- CaMg5Sc4 (space group P4/mmm), substitutional Lu on the Sc site (next to 8 Mg and 6 Sc), 1 in 16: rev-vdW-DF2 density of states within about 0.4 eV of the Fermi level 1.016 states/eV per atom
- NbWTi2C4 (space group C2/m): PBEsol density of states within about 0.4 eV of the Fermi level 0.342 states/eV per atom
- Ta2RhNi8 (space group P-1): r2SCAN (remark: doubtful: the average over energy may be far from the value at the Fermi level itself, and can even change the other way) density of states within about 0.4 eV of the Fermi level 0.985 states/eV per atom
- Mg4Pd5Bi4 (space group R3m), neutral Bi vacancy defect (site 4 of 4), 52-atom cell: PBEsol density of states within about 0.4 eV of the Fermi level 0.353 states/eV per atom
- AuGa2Se4 (space group P-42m), substitutional Ge on the Ga site, 1 in 8: HSE06 density of states within about 0.4 eV of the Fermi level 0.373 states/eV per atom
- BaMnGa2Ge (space group P2/m), substitutional Cd on the Ga site, 1 in 12: r2SCAN density of states within about 0.4 eV of the Fermi level 0.369 states/eV per atom
- beta-Ti3Au: PBEsol density of states within about 0.4 eV of the Fermi level 1.036 states/eV per atom
- Ti4InC2P (space group P-6m2): LDA density of states within about 0.4 eV of the Fermi level 0.518 states/eV per atom
- Ag3Cu2Al3 (space group P3m1), neutral Al vacancy defect (next to 6 Ag and 6 Al), 32-atom cell: PBEsol density of states within about 0.4 eV of the Fermi level 0.306 states/eV per atom
- PtTe (space group R-3m), substitutional I on the Te site, 1 in 26: r²SCAN+D3(BJ) density of states within about 0.4 eV of the Fermi level 0.419 states/eV per atom
- rubidium copper trifluoride (space group I4/mcm): PBEsol density of states within about 0.4 eV of the Fermi level 0.287 states/eV per atom, highest zone-centre vibration of the computed cell 461.5 cm⁻¹
- Zr4SnSe5Te5 (space group P3m1), substitutional S on the Se site (site 5 of 5), 1 in 20: LDA density of states within about 0.4 eV of the Fermi level 0.287 states/eV per atom
- Zr2Nb2WC5 (space group Cm), neutral C vacancy defect (site 2 of 5), 30-atom cell: TM density of states within about 0.4 eV of the Fermi level 0.304 states/eV per atom
- Hf2ZrTiTe8, neutral Te vacancy defect (next to 2 Hf and 1 Ti) in a sheet, 36-atom cell: r2SCAN density of states within about 0.4 eV of the Fermi level 0.411 states/eV per atom
- Nb2Pt9Al (space group P4/mmm), substitutional Au on the Pt site (site 3 of 4), 1 in 18: HSE06 density of states within about 0.4 eV of the Fermi level 0.565 states/eV per atom
- NbMoAs2 (space group Pc): optPBE-vdW density of states within about 0.4 eV of the Fermi level 0.548 states/eV per atom